Q: What does PBEsol give for Sr<sub>2</sub>Pd<sub>2</sub>Mn<sub>2</sub>Si<sub>3</sub>Ge (C2)?
A: The mass density is 6.038 g cm⁻³, the mean nearest-neighbour distance is 2.588 Å, the unit cell dimension a is 5.937 Å, the b lattice parameter is 10.28 Å, the c-axis lattice parameter is 5.904 Å and the angle β between the conventional lattice vectors a and c is 90.24 °.

Task: estimate the r²SCAN result for Ti<sub>2</sub>TaCd (Fm-3m).
Answer: mass density 9.171 g cm⁻³, mean nearest-neighbour distance 2.839 Å, unit cell dimension a 6.556 Å and mean bond length between the Cd site and its 8 nearest neighbours 2.839 Å

Q: What does HSE06 give for RbNa<sub>2</sub>OCl (P4/mbm)?
A: The mass density is 2.603 g cm⁻³, the mean nearest-neighbour distance is 2.578 Å, the unit cell dimension a is 6.438 Å, the c-axis lattice parameter is 5.631 Å and the mean bond length between the Na site and its 2 nearest neighbours is 2.285 Å.

Q: What does r²SCAN give for PtPd<sub>2</sub>Tl (C2/m)?
A: The mass density is 15.29 g cm⁻³, the mean nearest-neighbour distance is 2.846 Å and the mean bond length at the Tl site for 12-fold coordination is 2.866 Å.

Task: estimate the r2SCAN+rVV10 result for Hf<sub>2</sub>SnZrSe<sub>8</sub> (P3m1).
Answer: mass density 6.477 g cm⁻³, mean nearest-neighbour distance 2.685 Å, unit cell dimension a 3.779 Å, c-axis lattice parameter 24.85 Å and mean bond length between the Zr site and its 6 nearest neighbours 2.690 Å

Task: estimate the r²SCAN result for CSi<sub>3</sub> (Cmcm).
Answer: mass density 2.689 g cm⁻³, mean nearest-neighbour distance 1.934 Å, unit cell dimension a 7.054 Å, b lattice parameter 9.914 Å, c-axis lattice parameter 3.400 Å and mean bond length between the C site and its 4 nearest neighbours 1.952 Å

Task: estimate the r²SCAN result for Sn<sub>5</sub>STe<sub>4</sub> (C2/m).
Answer: mass density 6.158 g cm⁻³, mean nearest-neighbour distance 3.061 Å, unit cell dimension a 14.66 Å, b lattice parameter 4.434 Å, c-axis lattice parameter 10.82 Å and angle β between the conventional lattice vectors a and c 119.4 °

Q: What does PBEsol give for trimanganese silicide (Pm-3n)?
A: The mass density is 7.550 g cm⁻³, the mean nearest-neighbour distance is 2.262 Å, the unit cell dimension a is 4.394 Å and the mean bond length between the Mn site and its 14 nearest neighbours is 2.553 Å.
Experimentally, Mn3Si (β) has a density of 6.6 g/cm³ (high-temperature form).

Task: estimate the r²SCAN result for WO2 (Fm-3m) (+1% biaxial strain in the (001) plane).
Answer: mass density 12.13 g cm⁻³, mean nearest-neighbour distance 2.125 Å, shortest W–neighbor distance in the first coordination shell 2.125 Å, longest center-to-vertex distance in the W coordination polyhedron 2.125 Å and strain along the (001) plane normal -1.710 %
In experiments on unstrained WO2 (P21/c), the density is 11 g/cm³.

Q: What does HSE06 give for MnScAlS<sub>2</sub>Se<sub>2</sub> (P1)?
A: The mass density is 3.154 g cm⁻³, the mean nearest-neighbour distance is 2.350 Å, the unit cell dimension a is 5.903 Å, the b lattice parameter is 5.941 Å, the c-axis lattice parameter is 6.654 Å and the mean bond length at the Sc site for 4-fold coordination is 2.517 Å.

Q: What does HSE06 give for Sc<sub>3</sub>SbGa<sub>4</sub>O<sub>12</sub> (P2)?
A: The mass density is 4.997 g cm⁻³, the mean nearest-neighbour distance is 1.877 Å, the unit cell dimension a is 4.910 Å, the b lattice parameter is 9.545 Å, the c-axis lattice parameter is 5.164 Å and the angle β between the conventional lattice vectors a and c is 92.76 °.

Q: What does r2SCAN+rVV10 give for W3HfSe4Te4 (Pmm2)?
A: The mass density is 8.882 g cm⁻³, the mean nearest-neighbour distance is 2.619 Å, the unit cell dimension a is 3.494 Å, the b lattice parameter is 13.64 Å, the c-axis lattice parameter is 6.105 Å and the mean bond length between the Hf site and its 6 nearest neighbours is 2.707 Å.

Task: estimate the HSE06 result for CsZnInBr<sub>5</sub>Cl (P1).
Answer: mass density 3.739 g cm⁻³, mean nearest-neighbour distance 2.684 Å, unit cell dimension a 6.788 Å, b lattice parameter 6.820 Å, c-axis lattice parameter 8.202 Å and mean bond length at the Cl site for 2-fold coordination 2.518 Å

Task: estimate the r2SCAN+D3(BJ) result for aluminum monoselenide (P6<sub>3</sub>/mmc).
Answer: mass density 4.451 g cm⁻³, mean nearest-neighbour distance 2.711 Å, unit cell dimension a 3.685 Å, c-axis lattice parameter 6.722 Å and shortest Al–X distance (X any atom) 2.711 Å

Q: What does PBEsol give for diphosphorus triselenide (P2<sub>1</sub>/m)?
A: The mass density is 4.594 g cm⁻³, the mean nearest-neighbour distance is 2.397 Å, the unit cell dimension a is 6.604 Å, the b lattice parameter is 3.572 Å, the c-axis lattice parameter is 9.160 Å and the angle β between the conventional lattice vectors a and c is 91.22 °.

Q: What does r²SCAN give for CdBe<sub>3</sub>Te<sub>4</sub> (Pmm2)?
A: The mass density is 5.308 g cm⁻³, the mean nearest-neighbour distance is 2.503 Å, the unit cell dimension a is 4.119 Å, the b lattice parameter is 8.353 Å, the c-axis lattice parameter is 5.909 Å and the mean bond length between the Be site and its 4 nearest neighbours is 2.480 Å.

Q: What does r²SCAN give for BaSrLa<sub>2</sub>Pt<sub>8</sub> (Immm)?
A: The mass density is 11.88 g cm⁻³, the mean nearest-neighbour distance is 2.802 Å, the unit cell dimension a is 4.424 Å, the b lattice parameter is 7.676 Å, the c-axis lattice parameter is 16.98 Å and the mean bond length between the Pt site and its 3 nearest neighbours is 2.557 Å.

Task: estimate the r²SCAN result for LiTiRhPb (F-43m) (ε_[001] = +0.5%, uniaxial).
Answer: mass density 9.428 g cm⁻³, mean nearest-neighbour distance 2.753 Å, shortest Ti–neighbor distance in the first coordination shell 2.753 Å, longest center-to-vertex distance in the Ti coordination polyhedron 2.753 Å and average strain perpendicular to the loading direction -0.194 %

Q: What does HSE06 give for BaLaCuSe3 (Cmcm)?
A: The mass density is 5.668 g cm⁻³, the mean nearest-neighbour distance is 2.712 Å, the unit cell dimension a is 4.301 Å, the b lattice parameter is 14.05 Å, the c-axis lattice parameter is 11.18 Å and the mean bond length between the La site and its 6 nearest neighbours is 2.990 Å.

Task: estimate the PBEsol result for Y<sub>4</sub>Ti<sub>4</sub>Pb<sub>3</sub>Ge (I4mm).
Answer: mass density 7.445 g cm⁻³, mean nearest-neighbour distance 2.894 Å, unit cell dimension a 5.938 Å, c-axis lattice parameter 15.71 Å and mean bond length between the Pb site and its 9 nearest neighbours 3.013 Å

Q: What does PBEsol give for Ba<sub>2</sub>Ag<sub>8</sub>ZnHg (P-6m2)?
A: The mass density is 8.863 g cm⁻³, the mean nearest-neighbour distance is 2.865 Å, the unit cell dimension a is 5.834 Å, the c-axis lattice parameter is 8.920 Å and the mean bond length between the Ba site and its 18 nearest neighbours is 3.571 Å.

Task: estimate the r²SCAN result for Zr<sub>2</sub>Se (P-3m1).
Answer: mass density 6.579 g cm⁻³, mean nearest-neighbour distance 2.757 Å, unit cell dimension a 3.552 Å, c-axis lattice parameter 6.037 Å and mean bond length between the Se site and its 6 nearest neighbours 2.757 Å

Task: estimate the PBEsol result for BaSbAuTe<sub>3</sub> (P2<sub>1</sub>/m).
Answer: mass density 7.236 g cm⁻³, mean nearest-neighbour distance 2.995 Å, unit cell dimension a 9.075 Å, b lattice parameter 4.449 Å, angle β between the conventional lattice vectors a and c 102.3 ° and mean bond length between the Sb site and its 6 nearest neighbours 3.051 Å

Q: What does r²SCAN give for PtAgCu<sub>6</sub> (P4/mmm)?
A: The mass density is 11.18 g cm⁻³, the mean nearest-neighbour distance is 2.602 Å, the unit cell dimension a is 3.716 Å, the c-axis lattice parameter is 7.365 Å and the mean bond length between the Ag site and its 12 nearest neighbours is 2.634 Å.

Q: What does r²SCAN give for Rb<sub>2</sub>Na<sub>2</sub>TiSe<sub>4</sub> (C222)?
A: The mass density is 3.100 g cm⁻³, the mean nearest-neighbour distance is 2.764 Å, the unit cell dimension a is 6.707 Å, the b lattice parameter is 13.85 Å, the c-axis lattice parameter is 6.695 Å and the mean bond length at the Na site for 4-fold coordination is 2.817 Å.

Task: estimate the r²SCAN result for strontium orthogermanate (P2<sub>1</sub>/m).
Answer: mass density 4.702 g cm⁻³, mean nearest-neighbour distance 1.964 Å, unit cell dimension a 5.732 Å, b lattice parameter 5.858 Å, c-axis lattice parameter 6.950 Å and angle β between the conventional lattice vectors a and c 109.3 °

Q: What does r²SCAN give for Zn<sub>3</sub>InAlSeS<sub>5</sub> (R3)?
A: The mass density is 3.949 g cm⁻³, the mean nearest-neighbour distance is 2.328 Å, the unit cell dimension a is 6.698 Å, the c-axis lattice parameter is 18.74 Å, the mean bond length at the Se site for 3-fold coordination is 2.378 Å and the mean bond length at the S site for 3-fold coordination is 2.368 Å.

Q: What does r²SCAN give for RbClF<sub>2</sub> (R-3m)?
A: The mass density is 2.551 g cm⁻³, the mean nearest-neighbour distance is 2.110 Å, the unit cell dimension a is 4.649 Å and the mean bond length between the Rb site and its 6 nearest neighbours is 2.829 Å.

Task: estimate the r²SCAN result for La<sub>2</sub>Zn<sub>3</sub>Al (Cm).
Answer: mass density 6.146 g cm⁻³, mean nearest-neighbour distance 2.803 Å, unit cell dimension a 10.67 Å, b lattice parameter 4.666 Å, c-axis lattice parameter 7.504 Å and angle β between the conventional lattice vectors a and c 133.6 °

Task: estimate the r²SCAN result for Sc<sub>4</sub>GeO<sub>8</sub> (C2/m).
Answer: mass density 4.074 g cm⁻³, mean nearest-neighbour distance 1.967 Å, b lattice parameter 3.093 Å, c-axis lattice parameter 9.903 Å, angle β between the conventional lattice vectors a and c 123.8 ° and Sc-site bond distance averaged over the first neighbor shell 2.091 Å

Q: What does r²SCAN give for La<sub>3</sub>PSeS (C2)?
A: The mass density is 5.665 g cm⁻³, the mean nearest-neighbour distance is 2.967 Å, the mean bond length at the Se site for 6-fold coordination is 3.058 Å and the mean bond length at the S site for 6-fold coordination is 3.005 Å.

Q: What does r²SCAN give for NiZn<sub>5</sub> (R32)?
A: The mass density is 8.198 g cm⁻³, the mean nearest-neighbour distance is 2.600 Å, the unit cell dimension a is 4.620 Å, the c-axis lattice parameter is 12.68 Å and the mean bond length between the Ni site and its 12 nearest neighbours is 2.634 Å.